Calculated properties

HSE06 hybrid DFT predicts that K₂MgZrSe₃S (C2/m) (C2/m site ordering, fraction of unlike pairs = 44%) has a relative energy E_rel (reference: Pm ordering) of 8.188 meV/atom.
r²SCAN+D3(BJ) predicts that In3GaTeSe2S (Cm) (Cm order with 0% unlike pairs) has a relative energy E_rel (reference: Pm ordering) of 17.34 meV/atom.
HSE06 hybrid DFT predicts that Fe4Co4SiGe3 (Cm) (remark: doubtful: it includes the strain energy of another functional's geometry) has a relative energy E_rel (reference: Pm ordering) of -6.041 meV/atom.
SevenNet-0 (machine-learned potential) gives Li₂C₂N₂SeS (P1) (P1 site ordering, fraction of unlike pairs = 56%) a relative energy E_rel (reference: Pm ordering) of 0.130 meV/atom.
HSE06+D3(BJ) predicts that Hg₄Se₃S (Cm) (remark: doubtful: it includes the strain energy of another functional's geometry) has a relative energy E_rel (reference: Pm ordering) of 0.560 meV/atom.
r²SCAN+D3(BJ) gives Na₂Sb₂SeS₃ (C2/m) (remark: doubtful: it includes the strain energy of another functional's geometry) a relative energy E_rel (reference: Pm ordering) of -4.178 meV/atom.
HSE06 hybrid DFT predicts that Cs₄Pd₂Te₃Se (C2/m) (Cm site ordering, fraction of unlike pairs = 0%) has a relative energy E_rel (reference: Pm ordering) of 2.484 meV/atom.
r2SCAN meta-GGA predicts that Zn₂SSe (Cm) has a relative energy E_rel (reference: Pm ordering) of 1.903 meV/atom.
r2SCAN meta-GGA gives MgZnO2 (Cm) a relative energy E_rel (reference: Pm ordering) of 0.824 meV/atom.
MS1 gives In₃GaAl₂Sb₆ (Cm) (Cm site ordering, fraction of unlike pairs = 67%) (remark: doubtful: it includes the strain energy of another functional's geometry) a relative energy E_rel (reference: Pm ordering) of 0.167 meV/atom.
r²SCAN+rVV10 predicts that AcLaTl₂Te₃Se (P1) (remark: doubtful: it includes the strain energy of another functional's geometry) has a relative energy E_rel (reference: Pm ordering) of -3.471 meV/atom.
r2SCAN meta-GGA predicts that MnFe₅CoGe (P2/m) (P2/m site ordering, fraction of unlike pairs = 29%) (remark: doubtful) has a relative energy E_rel (reference: Pm ordering) of 30.00 meV/atom.